Calculated properties

DFT (PBEsol) gives cubic Al4RhPt3 (#229) (remark: doubtful: the cell and its end members may not have kept one structure) an enthalpy of mixing ΔH_mix from the Pm-3m end members RhAl and PtAl of 15.56 meV per atom.